Simulation summary

Q: What does DFT (PBEsol) give for Sn on the Si site in nickel(II) orthosilicate spinel (on 1 of 4 sublattice sites) (remark: doubtful)?
A: The substitutional energy is 3.84 eV.